Simulation summary

| Crystal | Symmetry | System | Theory | Bulk modulus B [GPa] |
|---|---|---|---|---|
| YSc₂In₂N₅ (yttrium scandium indium nitride) | R3m | 12% unlike-species pairs, R3m ordering | PET-OMat-S (machine-learned potential) | 169 |